Computed values

formula	case	method	remark	defect-induced ΔE$_{B}$(W 4f) (initial state, one atom 1.9 Å from the defect center, lower of 2 distinct values there) [eV]	defect-induced W 4f BE shift without final-state effects (one atom 1.9 Å from the defect center, higher signed value of the 2 site types there) [eV]	defect-induced initial-state Hf 4f core-level shift for one atom 2.2 Å from the defect center [eV]	defect-induced initial-state O 1s core-level shift for one atom 2.3 Å from the defect center [eV]	defect-induced initial-state O 1s core-level shift for one atom 2.4 Å from the defect center [eV]	defect-induced initial-state O 1s core-level shift for one atom 2.6 Å from the defect center [eV]
metal-insulator-metal stack (monoclinic HfO$_{2}$(010), W(110) electrodes, O excess of 5.6 atoms/nm²)	interstitial H (1.3 Å outside the electrode's outer plane; nearest its centre are H at 0.0 Å, W at 1.9 Å and W at 1.9 Å) in a stack	PBEsol on r²SCAN geometries	atoms' shifts narrowly missed their lab check; one small model of the interface	0.10	0.22	0.19	-0.04	0.33	0.12